First-principles data

1. cubic Y2O3 (Ia-3), Ti migration by the interstitial mechanism, path: the lowest for long-range travel, charge +4: r2SCAN (remark: depends on the cell's size; a rival form or path lies close; not checked against measurements) migration barrier at a hydrostatic volume change of -1.5% 1.917 eV, migration barrier at a hydrostatic volume change of +1.5% 1.955 eV, migration barrier at -2% biaxial strain in the (001) plane in the most favourable orientation 1.636 eV, migration barrier at +2% biaxial strain in the (001) plane in the most favourable orientation 1.549 eV, migration barrier at -1% strain under uniaxial stress along [110] in the most favourable orientation 1.792 eV, migration barrier at +1% strain under uniaxial stress along [110] in the most favourable orientation 1.778 eV
2. 3-atom tantalum cluster supported on bare β-Si3N4(0001), lowest-lying isomer found, unreacted with the support: rev-vdW-DF2 (remark: the same calculation in r2SCAN+rVV10 missed its lab check; rests on an intact structure that is metastable against reacting with the surface; the surface is metastable, as it has a lower form) energy per atom relative to the bulk metal 0.59 eV, binding energy per atom against free atoms (positive if bound) 7.66 eV
3. o-hafnium oxide (Pca21), Sr_Hf, net magnetization 0 μB (q = 0), 1 μB (q = -1): r2SCAN (remark: one charge is never the lowest (negative U)) mass-weighted displacement ΔQ between the charge states (0/-1) 6.79 amu^½ Å, largest displacement of an atom between the charge states (0/-1) 0.43 Å
4. zinc-blende SiGe (F-43m), Sb on Si's site next to a vacancy of Si, an ordered alloy, net spin 0 μB at charge +1 and 1 μB at charge 0: DD-r2SCAN (remark: the same atoms are lower as another defect; the spin is unsure; such values missed their lab check) emission width at 0 K (electron capture at charge +1) 0.09 eV, emission width at 0 K (hole capture at charge 0) 0.07 eV
5. alpha-quartz silica, nearest-neighbor Ge_Si–Na_i pair, total magnetic moment 0 μB for q = +1 and 1 μB for q = 0, metastable configuration at q = 0: DD-r2SCAN (remark: one charge is never the lowest (negative U); from an extrapolated curve; such values missed their lab check) relaxation energy (charge 0, from the geometry of charge +1) 2.86 eV, Huang Rhys factor (charge 0, from the geometry of charge +1) 86
6. amorphous In-Ga-Zn oxide (In:Ga:Zn = 2:3:1), Ga atom (bonded to 5 O; 3.88 Å from the defect) at an O vacancy holding one H (charge +1; as H on metal; the missing O was bonded to 2 In and 2 Ga; nearest metals Ga at 1.9 Å, Ga at 2.2 Å, In at 2.4 Å, In at 2.4 Å and Zn at 3.5 Å): HSE06 on r2SCAN geometries (remark: such values missed their lab check; a learned potential made the glass) quadrupole coupling C_Q of ⁷¹Ga 20.4 MHz
7. bare CoSi2(111), ending in a Si-Co-Si trilayer, ordered monolayer of the carboxylic acid C7H6O2 (R-COOH → RCOO* + ½ H2, R = phenyl), 4.1 molecules/nm², 2 per cell: BEEF-vdW on rev-vdW-DF2 geometries (remark: this kind of calculation missed its lab check; such changes were mostly too negative) change in work function on coating -2.53 eV
8. the reaction 3 MoO2Cl2(g) + 4 N2H4(g) → Mo(s) + 2 MoOCl3(g) + 4 H2(g) + 4 N2(g) + 4 H2O(g): ωB97M-V with measured sublimation enthalpies (remark: this method missed its lab check) reaction enthalpy at 298 K -4.83 eV
9. tantalum nitride (TaN) (P-6m2), vacancy-assisted lanthanum migration, Ta-substitutional, in a pair with V_Ta, rich limits at Δμi = 0 or zero vacancy formation energy, whichever is reached first, without other compounds: PBEsol on r2SCAN geometries (remark: the same calculation in r2SCAN missed its lab check; may not be converged with the cell's size; a structure wasn't relaxed in its final electronic state; diffusion in real samples may be far faster) activation energy of diffusion with equilibrium vacancies (Ta-rich) 6.12 eV, activation energy of diffusion with equilibrium vacancies (N-rich) 3.45 eV
10. amorphous In2O3, O atom (bonded to 3 In; 3.61 Å from the defect) at an O vacancy with one H 2.5 Å away (charge -1; as H on metal; the missing O was bonded to 3 In; the metals nearest to the vacant site are In at 1.7 Å, In at 2.0 Å, In at 2.5 Å, In at 3.3 Å and In at 4.0 Å): LAK on r2SCAN geometries (remark: such values missed their lab check; a learned potential made the glass; it may ionize in a larger cell; metals trap two of the electrons, and in HSE06 such forms are almost never as stable as charge +1) quadrupole coupling C_Q of ¹⁷O 3.15 MHz
11. Ti(CH3) adsorbate on the Al termination of Al3Ti(110) with an existing Al(CH3) adlayer (5.7 Al(CH3) nm⁻²), cell cross-section 1.4 nm^2: rev-vdW-DF2 (remark: the layer has a lower arrangement that the search missed; the search may have missed a lower arrangement of the layer) shortest bond from adsorbate Ti to surface Ti 2.67 Å, shortest bond from adsorbate Ti to surface Al 2.75 Å, shortest bond from adsorbate C to surface Al 2.16 Å, Ti-C bond length within the adsorbate 2.28 Å, longest C-H bond length within the adsorbate 1.12 Å
12. reaction Hf(CH3O)(MeCp)2* → Hf(CH3O)(MeCp)* + (MeCp)* on Hf/N-terminated HfN(100): rev-vdW-DF2 (remark: this method puts whole depositions too far uphill) reaction energy (each species adsorbed separately) -0.50 eV
13. zinc-blende ZnS(110), with one H2S for each top Zn, a third of them split into SH and H, surface S atom (bonded to H and Zn; accepting an H bond from O, donating an H bond to S; 0.1 Å above the adsorbate-free surface's top heavy atom) beside reacted O3 (split into HO2 (with H from the slab, on S) and HOS (with SH from the slab, on Zn)), coverage 0.82 per nm²: r2SCAN+rVV10 (remark: the surface is metastable, as it has a lower form; other products may be lower) bond length S-H 1.35 Å, bond length S-Zn 2.26 Å, hydrogen-bond length from H to its acceptor (donated to S) 2.59 Å, hydrogen-bond length from H to its acceptor (accepted from O) 2.01 Å
14. ordered Hf0.5Zr0.5O2 (Pc), nearest-neighbor Al_Zr–W_Hf pair, polar orthorhombic phase, Hf and Zr in alternate (001) planes, charge -1, spin 1, about C1 symmetry, nucleus: Zr with 7 O at 2.04 to 2.28 Å, 3.46 Å from the atom with the most spin: HSE06 (remark: not checked against measurements) quadrupole coupling eQVzz/h of ⁹¹Zr 21.8 MHz, field-gradient asymmetry η 0.67
15. Al(001) top electrode / P4mm PbTiO3(001) / SrO-terminated SrRuO3(001) bottom electrode stack under short-circuit conditions, film of 17 cation planes, TiO2-terminated on both sides, cubic SrRuO3 perovskite and fcc aluminum adopting the film's in-plane lattice, abrupt single-domain model, polarized away from the top interface, planes counted from the interface P points away from: r2SCAN+rVV10 (remark: not checked against measurements; an electrode reconstructed) density of states at the Fermi level in cation plane 7 0.22 per eV per cation, density of states at the Fermi level in cation plane 8 0.0024 per eV per cation, density of states at the Fermi level in cation plane 9 0.21 per eV per cation, density of states at the Fermi level in cation plane 10 0.0028 per eV per cation, density of states at the Fermi level in cation plane 11 0.27 per eV per cation, density of states at the Fermi level in cation plane 12 0.0040 per eV per cation
16. V_Ga near the interface of SiO2 on polar Al0.25Ga0.75N surfaces, 1.2 Å into Al0.25Ga0.75N from interface 2, N-polarity (000-1) face of Al0.25Ga0.75N touching SiO2, 4 bonds to N: HSE06 (remark: one site in one model) net spin moment (charge state 0) 1 μB, shortest distance across the vacancy, N-N (charge state 0) 1.16 Å, largest Hirshfeld spin of one atom, on N (charge state 0) 0.53 μB
17. initially bare GaN(10-10), after adsorbing 8.1 H per nm², 0.99 nm² cell: r2SCAN+rVV10 mean Bader charge before the modification (surface N bonded to 1 H of the added atoms) -1.59 e, mean Bader charge after the modification (surface N bonded to 1 H of the added atoms) -1.49 e, mean length of the intact back bonds to Ga before the modification (surface N bonded to 1 H of the added atoms) 1.858 Å, mean length of the intact back bonds to Ga after the modification (surface N bonded to 1 H of the added atoms) 1.951 Å
18. bare Si(100), with buckled dimers (p(2×2)), one impact of a neutral 25 eV H atom, incident along the normal, on a line that passes 1.79 Å from Si at the top and 0.84 Å from Si 1.4 Å below the top, slab at 0 K, depths below the host's highest atom, negative above it: r2SCAN molecular dynamics (remark: the pseudopotentials make the closest collision's repulsion too low; one trajectory, not a mean) gain in potential energy (at 5.6 fs) 4.46 eV, gain in potential energy (at 6.6 fs) -0.28 eV, gain in potential energy (at 19.1 fs) -0.35 eV, gain in potential energy (at 32.2 fs) 1.53 eV, gain in potential energy (at 35.6 fs) 20.61 eV, gain in potential energy (at 45.7 fs) 5.61 eV
19. aqueous conversion of [Co(NO3)2(H2O)4]⁺ (octahedral, singlet, ligand bound by 2 O) to [Co(NO3)2(H2O)3]⁺ (octahedral, singlet, ligand bound by 3 O), balanced by liquid water; ligand, in any protonation state: nitrate: ωB97M-V/SMD//B3LYP-D4 with no outer waters (remark: not checked against measurements) standard Gibbs energy change at 25 °C 11.8 kJ/mol
20. *CH3CH(CH3)OH → *CH3CH(CH3)O + *H over Co(0001): r2SCAN+rVV10//rev-vdW-DF2 (remark: the same calculation in rev-vdW-DF2 missed its lab check) activation barrier from the adsorbed reactant 0.71 eV, energy of the transition state relative to the gas-phase reactant -0.13 eV
21. theta-Al2O3 (C2/m), Hf on Al's site next to interstitial H, in its lowest form at each charge: HSE06 (remark: not checked against measurements) relaxation volume (charge 0) 14.0 Å³, slope of the formation energy with tensile biaxial strain in the (001) plane (charge 0) -322 meV/%, slope of the formation energy with tensile strain under uniaxial stress along [100] (charge 0) -101 meV/%
22. Ti2CN (I41/amd), vacancy-assisted hafnium migration, alloy with ordered site occupancy, diffusing atom at a Ti lattice site, forming a pair with a missing Ti atom: RPBE on r2SCAN geometries (remark: not checked against measurements) solute-vacancy binding energy (positive if they attract) 0.14 eV
23. amorphous Ga-Zn oxide (Ga:Zn = 1:2), O atom (neighbours Zn at 1.89 Å (which has 4 O), Zn at 1.92 Å (4 O), Zn at 2.00 Å (4 O), Zn at 2.13 Å (3 O); 3.31 Å from the defect) at an O vacancy (charge 0; the missing O was bonded to 1 Ga and 2 Zn; nearest metals Zn at 1.6 Å, Zn at 1.6 Å, Ga at 1.6 Å, Zn at 3.3 Å and Zn at 3.4 Å), 1 eV broadening, energy scale calibrated to ZnO's measured peak: r2SCAN with half a core hole (remark: not checked against measurements; a learned potential made the glass) peak cross-section of the O K-edge absorption (1st of 3 peaks) 0.99 Mb, peak cross-section of the O K-edge absorption (2nd of 3 peaks) 0.77 Mb, peak cross-section of the O K-edge absorption (3rd of 3 peaks) 0.50 Mb
24. surface reaction (CH3)2NNH2(ads) → CH3N(CH2)NH2(ads) + H(ads) on Ir(111) precovered with 1.9 ethylcyclopentadienyl groups per nm², cell cross-section 1.61 nm^2: RPBE//rev-vdW-DF2 (remark: the clean surface's cell may differ in width) energy of the transition state less that on the clean surface, both relative to the gas 0.53 eV